## Hf₂GaN in R-3m
mBEEF results
remark: doubtful: it includes the strain energy of another functional's geometry
E_f: -1.14 eV/atom